{"compound": "alpha-aluminum oxide", "space_group": "R-3c, no. 167", "system": "substitutional Ru on the Al site, charge +1, spin 1, about C1 symmetry, nucleus: Ru with 6 O at 1.93 to 1.99 Å, part of the defect and with the most spin", "method": "DD-PBE0 on HSE06 geometries", "remark": "transition-metal guests' couplings missed their lab check; the orbital term is left out, and may be large", "isotropic ¹⁰¹Ru hyperfine coupling a [MHz]": 83.5, "axial ¹⁰¹Ru hyperfine coupling b (A∥ = a + 2b) [MHz]": -20.3}